First-principles data

1. ZrC (zirconium(IV) carbide), (001) slab, about 9 Å thick: DFT-PBEsol electron work function 4.0 eV
2. TaW3Si8 (tantalum tungsten silicide) (Cmmm, No. 65), (010) slab, 3.9 Å film: DFT-PBE electron work function 4.5 eV
3. NiSi2 (Fm-3m), (110) surface, 9.6 Å film: DFT-PBE electron work function 4.8 eV; vs experiment: NiSi2 (Fm-3m): work function 5.03 eV
4. TaMoN (tantalum molybdenum nitride) (P4/nmm, No. 129), (100) slab, 4.6 Å film: DFT-r2SCAN electron work function 4.1 eV
5. WC-type niobium(III) nitride (P-6m2, No. 187), (11-20) slab, 7.3 Å film: DFT-PBE electron work function 4.1 eV; vs experiment: NbN (phase not stated): work function 3.92 eV
6. MoB2 (molybdenum diboride) (P63/mmc, No. 194), (10-10) slab, 7.6 Å film: DFT-PBEsol electron work function 4.5 eV
7. AgAl3 (C2/m), (001) surface, 9.6 Å film: DFT-PBEsol electron work function 4.1 eV
8. CdZn (P-6m2), (11-20) surface, 10.2 Å film: revPBE electron work function 3.5 eV